Within HISS, Co on Y's site in cubic Y2O3 (Ia-3) (on the Y site with 6 O neighbours at a mean 2.28 Å, net spin 3 μB at charge -1 and 2 μB at charge -2, in a metastable form at charge -1) is found to have a configuration-coordinate difference ΔQ between the q = -1 and q = -2 equilibrium geometries of 6.67 amu^½ Å and a largest atomic displacement between the -1 and -2 charge states of 0.80 angstrom.
N_O in amorphous In-Zn oxide (In:Zn = 1:2) (site-averaged value) was studied in HISS (remark: a learned potential made the glass; not checked against measurements, and a related check on crystals missed; a single hole may be bound too weakly), where its effective electron correlation energy (U) equals 0.03 eV.
Within PBE0-D3(BJ)/SMD//B3LYP-D4, the aqueous cleavage of the Si-N bond of Si(OSi(OH)3)(OH)2-NHSiH3 (a cluster model of nitride with silica on it) by F⁻ with NH4⁺ (associative mechanism, 3 additional explicit waters, preformed etchant complex at 1 mol/L) (remark: this method missed its lab check; the change with temperature is unreliable; ωB97M-V's Si-N barriers are far below those from measured etch rates) is found to have a base-10 logarithm of the per-bond Eyring rate in s⁻¹ at 80 °C and a pre-associated etchant concentration of 1 mol L⁻¹ of 4.8.
Within r2SCAN+rVV10, a 6-atom Mn cluster on Cu(100) (lowest flat-lying form) is found to have a closest Mn···Mn contact within the cluster of 2.60 angstrom, a d_min to surface Cu of 2.48 angstrom, a total Bader charge of the cluster of 2.20 e, a net Hirshfeld spin moment of the cluster of 9.7 μB and an energy to detach the cluster from the support with its shape held frozen (positive if bound) of 13.16 eV.
The Au_Ge defect in argutite (GeO2) (net spin moment: 0 μB for charge +1, 1 μB for charge 0, metastable defect configuration for charge 0) was studied in r2SCAN + one-dimensional multiphonon theory with HSE06 coupling (remark: the carrier changes its orbital on the way; from an extrapolated curve; other routes probably dominate; such values missed their lab check badly, and real capture can be far faster), where its direct multiphonon electron capture cross-section at 300 K, charge state +1 equals 3.1e-15 cm².
A Si atom (in C2H10N3Si; bonded to H and 2 N, and to N of the surface) of the adsorbed product of the step N-SiH(NMe2)2* + N2H4 → N-SiH(NMe2)(NHNH2)* + HNMe2 (earlier: SiH(NMe2)3 binds at N-H and loses NMe2 as HNMe2) on β-Si3N4(0001) termination carrying 6.0 NH2 + 6.0 NH per nm² (adsorbed at an areal density of 0.67/nm²) was studied in r2SCAN ΔSCF on r2SCAN+rVV10 geometries (remark: not checked against measurements; the product may have lower forms), where its Si 2p3/2 core-level binding energy shift relative to Si bonded to H and 3 N in SiH(NMe2)3 vapor equals -1.02 eV, its initial-state part of the Si 2p3/2 shift (relative to Si bonded to H and 3 N in gaseous SiH(NMe2)3) equals -0.12 eV and its final-state (screening) part of the Si 2p3/2 shift (relative to Si bonded to H and 3 N in gaseous SiH(NMe2)3) equals -0.90 eV.
Within HSE06, a Si atom (bonded to 3 O at 1.62 to 1.63 Å; 0.0 Å from the defect's centre; 1.2 Å into the amorphous SiO2 from the interface) at a Si dangling bond (backed by three O) (charge 0; spin moment 1 μB; 1.2 Å into the amorphous SiO2 from the interface) in a stack of structural model 2 of SiO2 on (111)-oriented Si (remark: one small model of the interface) is found to have an IAO-derived net atomic charge q(Si) in the ground state of 1.38 e.
the gas-phase ion-pair formation e⁻ + Sc(vinyl)3 → Sc(vinyl)2⁺ + C2H3⁻ + e⁻ was studied in CCSD(T)//ωB97X-D3(BJ) (remark: not checked against measurements), where its thermodynamic threshold energy at 0 K equals 8.65 eV.
An O atom (bonded to 2 Ga and 1 Zn; 2.89 Å from the defect) at an O vacancy (charge 0; the missing O was bonded to 2 Ga and 1 Zn; nearest metals Ga at 1.5 Å, Ga at 1.7 Å, Ga at 3.5 Å, Ga at 3.6 Å and Zn at 3.6 Å) in a-Ga-Zn-O (cation ratio Ga:Zn = 1:1) was studied in r²SCAN (remark: not checked against measurements; a learned potential made the glass; includes a lasting rearrangement of the glass; with the core hole its sign may differ), where its O 1s XPS binding energy shift (initial-state approximation) referenced to the mean of all O sites in the defect-free film equals 0.25 eV and its initial-state ΔBE(O 1s) vs. the same atom without the defect equals 0.05 eV.
Within r2SCAN-D4//ωB97X-D3(BJ), the gas-phase dissociative electron attachment e⁻ + MgCp(NHtBu) → Mg(NHtBu) + Cp⁻ (remark: not checked against measurements) is found to have a thermodynamic threshold energy at 0 K of 1.75 eV.
The Mg_Al–Zn_Al complex in AlN (charge state 0, S = 1, approximately Cs symmetry) was studied in HSE06, where its total aluminum spin population equals 0.00 electrons, its total magnesium spin population equals 0.01 electrons, its total nitrogen spin population equals 1.89 electrons and its total zinc spin population equals 0.10 electrons.
Within harmonic transition-state theory on RPBE//rev-vdW-DF2, the reaction Hf(cyclo[CCHCHCHCH])(CH3)2(Cp)* → Hf(CH3)2(Cp)* + cyclo[CCHCHCHCH]* on Si-terminated HfSi(210) (axes b < c < a) (remark: an adsorbate's ring lies on the surface, and has nearly left its metal) is found to have a log10 k_fwd (s⁻¹) at 200 °C of 7.2, a log10 k_fwd (s⁻¹) at 300 °C of 8.3 and a log10 k_fwd (s⁻¹) at 400 °C of 9.1.
Within transition-state theory on r2SCAN+rVV10, the reaction Si-O + HCl → Si-Cl + H-O of one molecule with one Si-O bond in Al2SiO5 (amorphous) (at a typical Si–O–Si linkage of 144°, breaking bond 1.61 Å, target Si bonded to 4 O, leaving O to 2 Si) (remark: not checked against measurements; a learned potential made the glass; other bonds change too; the search is unsure in glasses with a metal; rough, as the saddle's unstable mode wasn't resolved; includes a lasting rearrangement of the glass; no tunnelling or back reaction) is found to have a log10 of the reaction rate per bond in s⁻¹ at 400 °C, in equilibrium with the gas at 1 bar of -13.9 and a log10 of the reaction rate per bond in s⁻¹ at 900 °C, in equilibrium with the gas at 1 bar of -5.8.
The band of the bend of OH bonded to two Hf (the 2nd highest in wavenumber of 3 such; 4 modes per cell) on HfO2(001) (monoclinic, hydroxylated, 7.6 bridging OH/nm²) (A_cell = 1.1 nm²) was studied in PBEsol (remark: not checked against measurements; rough, from few k-points), where its IR intensity per cell summed over both in-plane directions equals 160 km/mol.
gallium vacancy in the vicinity of the interface between a pseudomorphic Al0.5Ga0.5N layer and GaN(0001) (GaN (0001) Ga-face against Al0.5Ga0.5N, interface 1, 1.0 Å into GaN, site bonded to 4 N) was studied in TASK (remark: one site in one model; the defect moves or rebonds away from this site; includes a wider rearrangement of the stack; a broken-symmetry spin state; the same calculation in HSE06 missed its lab check), where its effective electron correlation energy, U_eff, of the defect in charge state +2 equals -0.85 eV.
A surface Si atom (bonded to 4 O, and to N of the adsorbate; 1.4 Å below the adsorbate-free surface's top heavy atom) beside intact adsorbed SiH(NMe2)3 on dried amorphous SiO2, with strained, exposed Si and 1.4 free OH per nm² (coverage 0.69 per nm²) was studied in PBEsol ΔSCF on r2SCAN+rVV10 geometries (remark: its lab check passed, but had no case like this; one small patch, and a learned potential made the glass; the surface is metastable, as it has a lower form; at best metastable, as a reacted form is lower), where its Si 2p3/2 BE (vs. E_vac of the adsorbate-free surface, one-point calibration to experiment) equals 108.85 eV and its XPS chemical shift of Si 2p3/2 from the substrate component equals 0.28 eV.
Ga–O bond cleavage in Ga(OH)2(H2O)-OGa(OH)2(H2O) (a cluster model of Ga2O3) by HBr in aqueous solution (3 more waters included explicitly, 1 mol dm⁻³ etchant with its components already associated, metal first takes up the new ligand) was studied in ωB97M-V/SMD//B3LYP-D4 (remark: this method missed its lab check; includes the metal's uptake of water; the metal may hold too few waters; forms with a further bridge, which can be much lower, were left out), where its Gibbs free energy of the reactant complex relative to the separated reactants at 25 °C equals -41.4 kJ/mol and its Gibbs free energy of the first transition state (Ga-Br bond formation and H transfer) relative to the separated reactants at 25 °C equals -29.8 kJ/mol.
Within DD-PBE0 on HSE06 geometries, the C_O–Ti_Hf complex in HfZrO4 (Pc, No. 7) (polar orthorhombic phase, Hf and Zr in alternate (001) planes, charge -1, spin 1/2, on the O site with 2 Hf and 1 Zr at a mean 2.11 Å, about C1 symmetry, nucleus: Zr with 6 O at 2.03 to 2.32 Å and 1 C at 2.27 Å, 2.27 Å from the atom with the most spin) (remark: this charge is never the stable one) is found to have a ∫(ρ↑ − ρ↓) dV over the atom's Voronoi cell of 0.013 electrons.
a 2-atom magnesium cluster adsorbed on θ-TaN(0001) whose next N sites are all filled by NH (lowest-energy 3D or upright configuration) was studied in PBEsol (remark: an idealized termination), where its closest Mg···Mg contact within the cluster equals 3.08 angstrom, its d_min to surface N equals 2.05 angstrom, its total Bader charge of the cluster equals 1.21 e, its net Hirshfeld spin moment of the cluster equals 0.4 μB and its energy to detach the cluster from the support with its shape held frozen (positive if bound) equals 2.14 eV.
Within rev-vdW-DF2, an adlayer of MoCp on Si-terminated Mo5Si3(110) (lateral cell area: 1.68 nm²) (remark: not checked against measurements) is found to have a mean reaction energy per adsorbate for forming the adlayer from Mo(s), CH4(g) and H2(g), at 0.6 nm⁻² of 4.18 eV, a mean reaction energy per adsorbate for forming the adlayer from Mo(s), CH4(g) and H2(g), at 1.2 nm⁻² of 4.18 eV, a mean reaction energy per adsorbate for forming the adlayer from Mo(s), CH4(g) and H2(g), at 1.8 nm⁻² of 4.24 eV, a mean reaction energy per adsorbate for forming the adlayer from Mo(s), CH4(g) and H2(g), at 2.4 nm⁻² of 4.26 eV, a mean reaction energy per adsorbate for forming the adlayer from Mo(s), CH4(g) and H2(g), at 3.0 nm⁻² of 4.41 eV and a mean reaction energy per adsorbate for forming the adlayer from Mo(s), CH4(g) and H2(g), at 3.6 nm⁻² of 4.75 eV.
W substituting for Ni at the coincidence interface of NiAl(110) with two sheets of graphene (one solute atom per 1.04 nm², matched at 9:20 surface cells, rotated by 30°, graphene strained by 0.8% and -1.2%) was studied in r2SCAN+rVV10 (remark: not checked against measurements; an idealized interface, with no sites tried inside the graphene), where its min E_seg vs. substitutional solute in bulk NiAl (E_seg < 0: segregation favored) equals -0.14 eV.
Within r2SCAN+rVV10, adsorbed W(CO)6 on bare Pt(111) (molecularly adsorbed at 0.94 per nm²) (remark: this method missed its lab check; the program warned about an electronic state; at best metastable, as a reacted form is lower in r2SCAN+rVV10) is found to have an adsorbate binding energy E_b (more negative = stronger binding) of -2.79 eV.
silver interstitial in amorphous Zr2Al2O7 (q = 0, mean over supercells) was studied in r²SCAN (remark: not checked against measurements; a learned potential made the glass; charge or spin leaves the guest in some cells), where its energy barrier to migrate 10 Å from the most stable site equals 2.44 eV.
CH2 on Co/Si-terminated CoSi(100) with 6.8 preadsorbed CH3 per nm² (lateral cell area: 1.17 nm²) was studied in optB88-vdW//rev-vdW-DF2 (remark: the same calculation in rev-vdW-DF2 missed its lab check on clean surfaces; the layer rearranges into a higher form than its reference, and a lower one may exist), where its E_f (vs. CH4(g), H2(g)) equals 1.44 eV and its shift in adsorption energy vs. the clean surface (positive if weaker) equals 0.61 eV.